First-principles data

When C4H16Cl6N2Pt (space group Immm) is calculated with r²SCAN+D3(BJ), the a is 6.952 angstrom, the cell parameter along the b axis is 9.969 angstrom, the lattice parameter c is 11.11 angstrom, the density is 2.157 g/cm³, the mean NN distance is 1.375 angstrom and the shortest Pt–X distance (X in the first shell) is 2.334 angstrom. We ran DFT-PBEsol on GaAuGeSe$_{4}$ (space group I$\bar{4}$, no. 82) and found that its harmonic mean of the directional hole effective masses is 0.163 mₑ, its polycrystalline shear modulus in the Voigt-Reuss-Hill approximation is 21.26 GPa, its E$_{VRH}$ is 54.06 GPa, its elastic modulus C$_{11}$ is 55.73 GPa and its elastic modulus C$_{12}$ is 27.76 GPa. When Pd$_{4}$Pt$_{2}$La$_{2}$B (space group I4/mmm, no. 139) ((001) in-plane biaxial strain of -1%) is calculated with DFT-PBEsol, the theoretical E$_{g}$ is 0.00 eV. We ran r²SCAN+rVV10 on OsTe$_{2}$Br$_{12}$ (space group C2/m, no. 12) and found that its formation energy per atom is -0.57 eV/atom. We ran TM on Al$_{3}$Pt$_{2}$Ru$_{4}$Ti$_{3}$ (space group P$\bar{3}$m1, no. 164) (remark: doubtful: the average over energy may be far from the value at the Fermi level itself, and can even change the other way) and found that its density of states within about 0.4 eV of the Fermi energy is 0.444 states/eV per atom. When Pd$_{8}$TaZr (space group Cmmm, no. 65) is calculated with WC, the density of states within about 0.2 eV of the Fermi energy is 1.020 states/eV per atom. When Sn$_{2}$ZrBaO$_{7}$ (space group C2, no. 5) is calculated with SevenNet-0 (machine-learned potential), the formation energy per atom is -2.27 eV/atom. We ran MACE-MPA-0 (machine-learned potential) on WHf$_{4}$CN$_{4}$ (space group I4mm, no. 107) and found that its elastic modulus C$_{44}$ is 107.5 GPa, its Poisson's ratio ν$_{H}$ in the Hill approximation is 0.300, its v$_{L}$ (polycrystal) is 5.935 km/s, its aggregate shear-wave velocity V$_{S}$ is 3.174 km/s and its Debye temperature from elastic wave velocities is 467.2 K. When Na₃PuO₄ (space group Fmmm) (+3.6% biaxial strain in the (001) plane) is calculated with PBEsol+U+D4, the highest spin moment of any atom is 2.751 μ_B. We ran hybrid DFT (HSE06) on Zn$_{4}$RuMn (space group Immm, no. 71) (remark: not the ground state) and found that its theoretical E$_{g}$ is 0.00 eV. When GaB$_{4}$P$_{5}$ (space group R3m, no. 160) ((0001) in-plane biaxial strain of -0.5%) is calculated with DFT (r2SCAN), the cell volume per atom is 13.0 A^3/atom. When Hg2Cd3Se3Te2 (space group R3m) is calculated with PET-OMat-S (machine-learned potential), the cell volume per atom is 32.7 A^3/atom.